Calculated properties

Crystal; System; Method; Initial length of the O–Si bond to the surface [angstrom]; O-H bond length within the group (before the kick) [Å]; Group Bader charge q_Bader before recoil [e]; q_Bader of the kicked O (before the kick) [e]; Mean Bader charge on the bonded Si neighbors before the kick [e]
α-quartz SiO2(0001) with 9.7 geminal silanols per nm²; recoil ejection of OH from the surface, OH launched as a whole along the outward normal, its O having 1 bond to surface Si and lying 0.01 Å below the outermost atom, 1.44 nm² surface cell, T = 0 K; r²SCAN; 1.64; 0.98; -0.79; -1.50; 3.22